We ran r2SCAN+rVV10 on the reaction Si-CH3 + H2 → Si-H + CH4 of one molecule with one Si-CH3 bond in a-SiCN:H with 39 at.% H (modeled as Si₃₆N₂₂C₂₈H₅₄) (for cleavage of one typical Si–C bond of length 1.88 Å, Si center bound to 4 C, departing C bound to 3 H and 1 Si, angles at C of 107°, 113° and 115° to the bond) (remark: this method missed its lab check on reaction energies; the glass is a bond-switching model) and found that its free energy of reaction (each gas at 1 bar, with the by-product removed to the gas, 25 °C) is -0.14 eV, its free energy of reaction (each gas at 1 bar, with the by-product removed to the gas, 400 °C) is -0.20 eV and its free energy of reaction (each gas at 1 bar, with the by-product removed to the gas, 900 °C) is -0.21 eV.

We ran r2SCAN+rVV10 on the reaction Si-C + HCl → Si-Cl + H-C of one molecule with one Si-C bond in organosilicate glass (SiCOH) with CH2 as a quarter of its bridges (modelled as Si32C16O48H32) (at one 1.87 Å bond picked for a low transition state, with the attacked Si bonded to 2 O and 2 C, and the leaving C to 2 H and 2 Si at angles of 109°, 110° and 111° to the bond) (remark: this method missed its lab check on reaction energies; the glass is a bond-switching model) and found that its free energy of reaction (each gas at 1 bar, 25 °C) is 0.53 eV, its free energy of reaction (each gas at 1 bar, 400 °C) is 1.10 eV and its free energy of reaction (each gas at 1 bar, 900 °C) is 1.84 eV.

When the reaction Si-H + HF → Si-F + H2 of one molecule with one Si-H bond in amorphous Si₄₄N₆₂H₂₆ (a model of SiN:H at 20 at.% H concentration) (one bond (r = 1.48 Å) selected for low ETS, attacked Si with r(Si–H) = 1.48 Å and r(Si–N) = 1.69/1.72/1.78 Å, leaving H CN = 1 (Si)) is calculated with r2SCAN+rVV10 (remark: this method missed its lab check on reaction energies; the glass is a bond-switching model), the free energy of reaction (each gas at 1 bar, with the by-product removed to the gas, 25 °C) is -1.61 eV, the free energy of reaction (each gas at 1 bar, with the by-product removed to the gas, 400 °C) is -1.52 eV and the free energy of reaction (each gas at 1 bar, with the by-product removed to the gas, 900 °C) is -1.44 eV.